Task: estimate the r²SCAN on r²SCAN+rVV10 geometries result for a surface Mo atom (bonded to H and 10 Mo; level with the adsorbate-free surface's top heavy atom; one of 6 alike) beside reacted AsH3 (split into As (on Mo) and 3 × H (on Mo)) on bare Mo(110) (coverage 0.89 per nm²) (remark: other products may be lower).
Answer: ground-state Bader charge of Mo 0.12 e, final-state Bader charge of Mo, including the core-hole charge -0.32 e and difference between the highest and lowest initial-state Mo 3d5/2 shifts of like atoms 0.09 eV